First-principles data

Calculations on bcc Tl(111) surface (16.1 Å thin film) with PET-OMAD-S (machine-learned potential) yield a surface energy of 0.40 J/m2. Experiment gives Tl (phase not stated) a mean surface energy of 0.562 J/m² (545 K, in vacuum or argon).
Calculations on MgGeAs$_{2}$(010) surface (Pna2$_{1}$, orthorhombic) (4.2 Å thin film) with PBEsol+D3 (remark: doubtful: it includes the strain energy of another functional's geometry) yield a surface energy of 0.67 J/m2.
With GGA-PBE, we obtain for TiCoCuAl(110) surface (P4mm, tetragonal) (5.9 Å thin film) (remark: doubtful: it includes the strain energy of another functional's geometry) a surface energy of 1.60 J/m2.
Calculations on the (11-20) surface of O3-NaCoO2 (R-3m) (5.9 Å film) with PET-OMAD-S (machine-learned potential) yield a surface energy of 1.75 J/m2.
With MACE-MPA-0 (machine-learned potential), we obtain for ReCoP(010) surface (Pnma, orthorhombic) (5.7 Å thin film) a surface energy of 2.46 J/m2.
With GGA-PBEsol, we obtain for HfO$_{2}$(100) surface (Pca2$_{1}$, orthorhombic) (10.4 Å thin film) a surface energy of 1.54 J/m2.
With GGA-PBEsol, we obtain for TiNbCN(11$\bar{2}$0) surface (R3m, rhombohedral) (7.7 Å thin film) a surface energy of 3.22 J/m2.
Calculations on NbP(110) surface (I4$_{1}$md, tetragonal) (4.7 Å thin film) with PET-OMAD-S+D3(BJ) (machine-learned potential) yield a surface energy of 3.06 J/m2.
With PET-OMat-S (machine-learned potential), we obtain for VNbN$_{2}$(11$\bar{2}$0) surface (P3m1, trigonal) (4.7 Å thin film) a surface energy of 1.18 J/m2.
With LDA, we obtain for InAlN$_{2}$(100) surface (Pmn2$_{1}$, orthorhombic) (9.9 Å thin film) (remark: doubtful: it includes the strain energy of another functional's geometry) a surface energy of 1.70 J/m2.
With GGA-PBEsol, we obtain for ScInGaN$_{3}$(11$\bar{2}$0) surface (P3m1, trigonal) (9.5 Å thin film) a surface energy of 1.95 J/m2.
With GGA-PBEsol, we obtain for In$_{4}$GaSb$_{5}$(100) surface (Imm2, orthorhombic) (6.8 Å thin film) a surface energy of 0.49 J/m2.
With GGA-PBEsol, we obtain for Sc$_{4}$AlN$_{5}$(100) surface (C2/m, monoclinic) (9.0 Å thin film) a surface energy of 3.59 J/m2.
With RPBE, we obtain for zinc-blende GaBi(110) surface (F$\bar{4}$3m, cubic) (11.2 Å thin film) (remark: doubtful: it includes the strain energy of another functional's geometry) a surface energy of 0.22 J/m2.
Calculations on the (11-20) surface of α-LiAlO2 (R-3m) (5.6 Å film) with GGA-PBEsol yield a surface energy of 2.12 J/m2.
With GGA-PBEsol, we obtain for face-centered cubic Ni(001) surface (5.2 Å thin film) a surface energy of 2.68 J/m2. In experiments on Ni (fcc, Fm-3m), the mean surface energy is 2.27 J/m² (value for 0 K).
Calculations on Li$_{2}$CdSnGe$_{2}$(11$\bar{2}$0) surface (R3m, rhombohedral) (8.9 Å thin film) with PET-OMAD-S (machine-learned potential) yield a surface energy of 0.55 J/m2.
Calculations on tetragonal LaC$_{2}$(110) surface (I4/mmm, tetragonal) (5.5 Å thin film) with r²SCAN yield a surface energy of 0.67 J/m2.
Calculations on TiTaGe$_{2}$Si$_{2}$(100) surface (C2, monoclinic) (6.4 Å thin film) with GGA-PBEsol yield a surface energy of 1.97 J/m2.
Calculations on the (001) surface of orthorhombic CoTe2 (Pnnm) (9.8 Å film) with MACE-MPA-0 (machine-learned potential) yield a surface energy of 0.59 J/m2.
Calculations on Li$_{2}$GeO$_{3}$(110) surface (Cmc2$_{1}$, orthorhombic) (14.3 Å thin film) with GGA-PBE (remark: doubtful: it includes the strain energy of another functional's geometry) yield a surface energy of 0.84 J/m2.
With RPBE, we obtain for ZrGa2-type TiAl$_{2}$(010) surface (6.0 Å thin film) (remark: doubtful: it includes the strain energy of another functional's geometry) a surface energy of 1.54 J/m2.
With GGA-PBEsol, we obtain for LiNiCdIn(110) surface (F$\bar{4}$3m, cubic) (4.5 Å thin film) (remark: doubtful: it includes the strain energy of another functional's geometry) a surface energy of 0.94 J/m2.
With r²SCAN, we obtain for Rb$_{2}$CO$_{3}$(10$\bar{1}$1) surface (P6$_{3}$/mcm, hexagonal) (4.1 Å thin film) a surface energy of 0.14 J/m2.